{"compound": "CsCuZrSe3", "space_group": "Cmcm", "system": "neutral Cs vacancy, 36-atom cell, from the pure elements", "method": "PBEsol", "defect formation energy [eV]": 2.44}